Simulation summary

DFT-PBEsol predicts that K3Cl2I [P-3m1] has a formation energy of -1.9 eV/atom.
PET-OMat-S (machine-learned potential) gives Ti3Au4Al [I4/mmm] a formation energy of -0.4 eV/atom.
DFT-HSE06 predicts that TiCrP8 [C2] (remark: doubtful: it includes the strain energy of another functional's geometry) has a formation energy of -0.4 eV/atom.
DFT-r2SCAN predicts that HfTeH2 [R3m] has a formation energy of -0.6 eV/atom.
DFT-r2SCAN gives HfZr2 [P6/mmm] a formation energy of 0.0 eV/atom.
PET-MAD-S 1.6 (machine-learned potential) predicts that RbYTlInI6 [R3] has a formation energy of -1.4 eV/atom.
DFT (LDA) gives Mg2Ga2Al3 [C2/m] (remark: doubtful: it includes the strain energy of another functional's geometry) a formation energy of -0.1 eV/atom.
optPBE-vdW gives La6NbO12 [R-3] (remark: doubtful: it includes the strain energy of another functional's geometry) a formation energy of -3.5 eV/atom.
r2SCAN+D3(BJ) gives a two-dimensional (2D) nanosheet of HfTaSe2Te2 [C2/m] (1-layer-thick film) a formation energy of -0.8 eV/atom.
DFT (LDA) gives Sr2CaAs2O8 [R-3m] (remark: doubtful: it includes the strain energy of another functional's geometry) a formation energy of -2.5 eV/atom.
SCAN predicts that WO2 [Pbcn] (remark: doubtful: it includes the strain energy of another functional's geometry) has a formation energy of -2.0 eV/atom. When WO2 (P21/c) is measured, the formation enthalpy is -589.9 kJ/mol (298 K).
WC gives Mg3PdAl3SnGe [P-6] a formation energy of -0.3 eV/atom.
DFT-PBEsol predicts that CuTa2O6 [P-1] has a formation energy of -2.3 eV/atom.
DFT (LDA) predicts that Rh4Zn3Sb [I4/mmm] (remark: doubtful: it includes the strain energy of another functional's geometry) has a formation energy of -0.4 eV/atom.
DFT-r2SCAN gives SnTe2 [Pa-3] (remark: doubtful: it includes the strain energy of another functional's geometry) a formation energy of -0.1 eV/atom.
WC predicts that NaMg2AlS4 [I-42m] (remark: doubtful: it includes the strain energy of another functional's geometry) has a formation energy of -1.3 eV/atom.
DFT-PBEsol gives Sc4CSe3 [Cmmm] a formation energy of -1.5 eV/atom.
DFT-PBEsol gives CaZr4Zn5 [P4/mmm] a formation energy of -0.3 eV/atom.
PET-OMat-S (machine-learned potential) predicts that SrCa2Zn2Ga7 [R-3m] has a formation energy of -0.4 eV/atom.
r2SCAN+rVV10 predicts that inverse Heusler Fe2CoGe has a formation energy of -0.1 eV/atom.
MACE-MPA-0 (machine-learned potential) predicts that Ti3In [Pmmn] has a formation energy of -0.1 eV/atom.
DFT-HSE06 gives YTaGe [P4/nmm] (remark: doubtful: it includes the strain energy of another functional's geometry) a formation energy of -0.7 eV/atom.
mBEEF predicts that Co3Ag2Cu3 [P3m1] (remark: doubtful: it includes the strain energy of another functional's geometry) has a formation energy of 0.2 eV/atom.
DFT-PBEsol gives YSc2Hf3C5N [P1] a formation energy of -0.9 eV/atom.